| Crystal | Symmetry | System | Functional | Remark | Result |
|---|---|---|---|---|---|
| Mn$_{3}$Ge | P6$_{3}$/mmc, No. 194 | In-on-Ge substitution, 1 in 6 | PBEsol | - | density of states within about 0.4 eV of the Fermi level 1.266 states/eV per atom; spin polarisation near the Fermi level 40.27 %; net spin moment of the cell 25.63 μB; largest spin moment on one atom 1.479 μB |
| tetragonal FeSi$_{2}$ | - | Cr-on-Fe substitution, 1 in 8 | OFR2 | - | density of states within about 0.4 eV of the Fermi level 0.303 states/eV per atom |
| BiZr$_{2}$Sc$_{2}$As | I4mm, No. 107 | Pb-on-Bi substitution, 1 in 5 | r2SCAN | - | density of states within about 0.4 eV of the Fermi level 0.844 states/eV per atom |
| La8Ru3Pt2 | P-1 | - | r2SCAN | - | density of states within about 0.4 eV of the Fermi level 0.671 states/eV per atom |
| AlFeMnW | F-43m, No. 216 | - | r2SCAN | - | density of states within about 0.4 eV of the Fermi level 0.303 states/eV per atom |
| Ti$_{8}$CN$_{4}$ | R-3m, No. 166 | neutral Ti vacancy (3-fold site), 26-atom cell | r2SCAN | - | density of states within about 0.4 eV of the Fermi level 0.474 states/eV per atom |
| ordered W$_{0.5}$Mo$_{0.5}$Rh | Pmm2, No. 25 | neutral Mo vacancy, 32-atom cell | r²SCAN+SOC | - | density of states within about 0.4 eV of the Fermi level 0.803 states/eV per atom |
| Al$_{5}$Ag | P4/mmm, No. 123 | neutral Al vacancy (site 3 of 3), 24-atom cell | HSE06 | - | density of states within about 0.4 eV of the Fermi level 0.344 states/eV per atom |
| W$_{2}$K$_{4}$OCl$_{10}$ | Fmmm, No. 69 | Br-on-Cl substitution (3-fold site), 1 in 20 | HSEsol | doubtful: the cells may differ in a second way, such as a distortion that only some of them made, so their differences needn't come from the stated change | density of states within about 0.4 eV of the Fermi level 0.274 states/eV per atom |
| GaCu$_{2}$AgTe$_{4}$ | Amm2, No. 38 | - | r2SCAN | - | density of states within about 0.4 eV of the Fermi level 0.478 states/eV per atom |
| B2 GaCo | - | Na-on-Co substitution, 1 in 16 | optPBE-vdW | - | density of states within about 0.4 eV of the Fermi level 0.542 states/eV per atom; spin polarisation near the Fermi level 10.88 %; net spin moment of the cell 3.947 μB; largest spin moment on one atom 0.371 μB |
| CoIr$_{4}$La$_{2}$As$_{3}$ | P-4m2, No. 115 | neutral Ir vacancy (site 2 of 3), 30-atom cell | r²SCAN+rVV10 | - | density of states within about 0.4 eV of the Fermi level 0.483 states/eV per atom; spin polarisation near the Fermi level -12.32 %; net spin moment of the cell 7.438 μB; largest spin moment on one atom 2.148 μB |